First-principles data

With r²SCAN on PBEsol geometries, we obtain for random substitution of nitrogen by chlorine in titanium nitride (Fm-3m) (5.8 per 100 lattice sites, or 12% of the N sites) a rough share of the projected density of states at the Fermi level (on Ti) of 91 %, a rough share of the projected density of states at the Fermi level (on N) of 8 % and a rough share of the projected density of states at the Fermi level (on Cl) of 1 %.

With r²SCAN on PBEsol geometries, we obtain for random substitution of nitrogen by sulfur in ditantalum nitride (P-3m1) (12.1 per 100 lattice sites, or 36% of the N sites) a rough share of the projected density of states at the Fermi level (on Ta) of 95 %, a rough share of the projected density of states at the Fermi level (on N) of 3 % and a rough share of the projected density of states at the Fermi level (on S) of 2 %.